Calculated properties

Crystal & Functional & Remark & Result \\
\hline
B hopping along Si¹⁺-Si¹⁺-O at a Si(110)/SiO2 interface, model A (entry 29: Si-Si 2.38 Å, Si-O-Si 143°) & DFT-HSE06 & - & defect formation energy relative to the atom in c-Si 2.40 eV; reaction energy of the hop -0.150 eV; migration barrier E_m 1.28 eV \\
oxygen adsorbed on +1%-strained Cu(111) with a subsurface Rh layer & RPA (VASP, free layers: 2, layers: 4) & - & O adsorption energy at 1/4 ML coverage -1.95 eV; differential adsorption energy of oxygen on going from 1/4 to 1/2 monolayer -0.25 eV \\
a Σ27(552) grain boundary in Mo & r2SCAN (VASP, on a learned potential's structure, coarse mesh) & - & boundary energy γ 2.287 J m-2 \\
As jump across site 4 (∠Si–O–Si = 129°) along Si³⁺–O–Si⁴⁺ in model A of the Si(110)–SiO2 interface & HSE06 (VASP, on relaxed structures, fock grid: Normal, force limit: 0.015, mesh: 3) & - & migration barrier E_m 0.56 eV \\
oxygen on +2%-strained Pt_ML/Ag(111) & the mean of r2SCAN and BEEF-vdW & - & O adsorption energy at 1/4 ML coverage -1.79 eV; ν_⊥(O) at 1/4 ML 329 1/cm; swap energy of the two topmost layers of the oxygen-covered surface 0.35 eV atom⁻¹ \\
Σ5(210) Rh GB with B_i at site 1 & DFT-r2SCAN & - & segregation energy normalized by the number of defects -1.13 eV; boundary energy γ 0.36 J m-2; excess volume per unit area 0.542 Å; area-specific resistance 0.378 fΩ m² \\
a Σ9(221) grain boundary in Cu with C in hole 3 & DFT-r2SCAN & - & segregation energy normalized by the number of defects -0.38 eV; boundary energy γ 0.55 J m-2; excess volume per unit area 0.431 Å; area-specific resistance 0.576 fΩ m² \\
oxygen adlayer formed by exposing Co(0001) to 3 langmuirs of O2 at 350 K & the mean of r2SCAN and BEEF-vdW & a bulk oxide is more stable & differential E_ads(O) at final coverage -2.20 eV; average oxygen chemisorption energy -2.55 eV \\
Ir Σ19(331) GB with O_i at site 1 & r2SCAN (our DFT code, on a learned potential's structure, mesh ang: 24, spin orbit: True) & - & segregation energy normalized by the number of defects -1.68 eV; boundary energy γ -0.21 J m-2 \\
boron replacing silicon at site 2 (surrounded by 1 Hf and 3 Si) in atomic plane 1 of sample 4 of an amorphous Hf0.50Si0.50 contact on silicon & DFT-r2SCAN & - & dopant-induced volume change -4.47 Å³; residual ΔE after dopant removal 0.0018 eV; absolute value of the volume change that persists after the dopant is removed 0.37 Å³ \\
Σ19(116) grain boundary in Mo with S in hole 1 and O in hole 2 and N for its tight atom & r2SCAN (our DFT code, on a learned potential's structure, lead ang: 30, mesh ang: 28, transmission mesh ang: 130) & - & area-specific resistance 1.387 fΩ m² \\
O2 on pristine Os(0001) & the mean of r2SCAN and BEEF-vdW & - & activation barrier for dissociation of O2 0.00 eV; dissociative chemisorption energy ΔE_diss of O2 -4.89 eV; Φ before O2 adsorption 5.47 eV \\
oxygen on Fe(110) at +2% strain & RPA (VASP, free layers: 2, layers: 4) & - & O adsorption energy at 1/4 ML coverage -3.14 eV; differential adsorption energy of oxygen on going from 1/4 to 1/2 monolayer -2.34 eV \\
B for Si in plane 3 (site 2, with 4 Si as neighbours) at a contact of amorphous Ti0.50Si0.50 on Si, sample 22 & HSE06 (VASP, unrelaxed) & - & dopant segregation energy referenced to the bulk -0.6 eV; Φ_Bn shift 0.792 eV \\
O adsorbed on monolayer Pt on Au(111) & BEEF-vdW (VASP, free layers: 2, k points: 12, layers: 4) & - & O adsorption energy at 1/4 ML coverage -1.37 eV \\
silicon atom jump along Si(0)-Si(II)-NH (NH substituted for O) at the interface between Si(001) and SiO2 (model A, entry 19, with Si-Si distance 2.35 Å and Si-O-Si angle 139°) & HSE06 (CP2K, on relaxed structures, arrangements: 3) & - & reaction energy of the hop -0.710 eV \\